{"compound": "CoBiO₃", "space_group": "#221", "method": "r2SCAN", "density [g/cm³]": 9.847, "mean distance to the nearest neighbour [Å]": 2.037, "lattice constant a [Å]": 3.763, "mean distance from the Co site to its 6 nearest neighbours [Å]": 1.881}
{"compound": "LaPt₄NiGa₂", "space_group": "#166", "method": "r2SCAN", "density [g/cm³]": 13.41, "mean distance to the nearest neighbour [Å]": 2.617, "lattice constant a [Å]": 4.247, "lattice constant c [Å]": 26.59, "mean distance from the Ni site to its 8 nearest neighbours [Å]": 2.573}
{"compound": "V₃MoC₄", "space_group": "#139", "method": "r2SCAN", "density [g/cm³]": 6.623, "mean distance to the nearest neighbour [Å]": 2.083, "lattice constant a [Å]": 4.210, "lattice constant c [Å]": 8.399, "mean distance from the V site to its 6 nearest neighbours [Å]": 2.098}
{"compound": "YTiCl₆", "space_group": "#225", "method": "r2SCAN", "density [g/cm³]": 2.274, "mean distance to the nearest neighbour [Å]": 2.438, "lattice constant a [Å]": 10.07, "mean distance from the Cl site to its 2 nearest neighbours [Å]": 2.517}
{"compound": "La₂W₂C₃", "space_group": "#12", "method": "r2SCAN", "density [g/cm³]": 9.789, "mean distance to the nearest neighbour [Å]": 2.217, "lattice constant a [Å]": 12.56, "lattice constant b [Å]": 3.439, "lattice constant c [Å]": 6.020, "β of the conventional cell [°]": 117.2}
{"compound": "HfZrVTe6", "space_group": "R3", "method": "rVV10", "density [g/cm³]": 6.733, "mean distance to the nearest neighbour [Å]": 2.832, "lattice constant a [Å]": 6.797, "lattice constant c [Å]": 20.09, "mean distance from the Te site to its 3 nearest neighbours [Å]": 2.874}
{"compound": "Cu₂Hf₃Si₄", "space_group": "#12", "method": "r2SCAN", "density [g/cm³]": 9.364, "mean distance to the nearest neighbour [Å]": 2.411, "lattice constant a [Å]": 9.861, "lattice constant b [Å]": 3.863, "lattice constant c [Å]": 7.683, "β of the conventional cell [°]": 110.1}
{"compound": "TlInZn₂Bi₂", "space_group": "#8", "method": "PBEsol", "density [g/cm³]": 9.483, "mean distance to the nearest neighbour [Å]": 2.801, "lattice constant a [Å]": 11.80, "lattice constant b [Å]": 16.33, "lattice constant c [Å]": 8.220, "β of the conventional cell [°]": 129.9}
{"compound": "Nb₃Hf₃GeSi₂", "space_group": "#189", "method": "r2SCAN", "density [g/cm³]": 9.758, "mean distance to the nearest neighbour [Å]": 2.691, "lattice constant a [Å]": 7.147, "lattice constant c [Å]": 3.628, "mean distance from the Nb site to its 11 nearest neighbours [Å]": 2.980}
{"compound": "ZrTaGaC", "space_group": "#164", "system": "ordering with P3̄m1 symmetry, 17% of pairs unlike", "method": "r2SCAN", "density [g/cm³]": 9.498, "mean distance to the nearest neighbour [Å]": 2.381, "lattice constant a [Å]": 3.210, "lattice constant c [Å]": 27.73}
{"compound": "Lu₉ZnGa₂", "space_group": "#65", "method": "PBEsol", "density [g/cm³]": 10.18, "mean distance to the nearest neighbour [Å]": 3.082, "lattice constant a [Å]": 4.777, "lattice constant b [Å]": 14.33, "lattice constant c [Å]": 8.479, "mean distance from the Lu site to its first shell of neighbours [Å]": 3.237}
{"compound": "Cs₂SnCl₅Br", "space_group": "#107", "method": "r2SCAN", "density [g/cm³]": 3.614, "mean distance to the nearest neighbour [Å]": 2.756, "lattice constant a [Å]": 7.512, "lattice constant c [Å]": 10.45, "mean distance from the Sn site to its 6 nearest neighbours [Å]": 2.483}
{"compound": "ZnSnSe₃", "space_group": "#148", "method": "PBEsol", "density [g/cm³]": 5.711, "mean distance to the nearest neighbour [Å]": 2.450, "lattice constant a [Å]": 6.660, "lattice constant c [Å]": 19.12, "mean distance from the Se site to its 4 nearest neighbours [Å]": 2.864}
{"compound": "TiFeCoGe", "space_group": "#216", "method": "r2SCAN", "density [g/cm³]": 8.124, "mean distance to the nearest neighbour [Å]": 2.500, "lattice constant a [Å]": 5.773, "mean distance from the Ti site to its 8 nearest neighbours [Å]": 2.500}
{"compound": "wurtzite magnesium sulfide", "space_group": "#186", "method": "HSE06", "density [g/cm³]": 2.063, "mean distance to the nearest neighbour [Å]": 2.450, "lattice constant a [Å]": 4.031, "lattice constant c [Å]": 6.450, "shortest distance from Mg to another atom [Å]": 2.450, "experiment": "MgS (cubic, Fm-3m): density 2.68 g/cm³ (298 K)"}
{"compound": "Cs₂LiYI₆", "space_group": "#225", "system": "ε_[110] = +1%, uniaxial", "method": "HSE06", "density [g/cm³]": 4.268, "mean distance to the nearest neighbour [Å]": 3.250, "shortest distance from Y to its first shell of neighbours [Å]": 3.010, "longest distance from Y to its first shell of neighbours [Å]": 3.014, "mean transverse strain [%]": -0.276}